DFT results

PET-MAD, in a cluster expansion on structures that the potential relaxed and DFT didn't gives Nb2W2Al11 in C2/m (pair: Nb W) (remark: or higher) an onset temperature of the fully disordered phase (ML-potential cluster expansion) of 4000 K.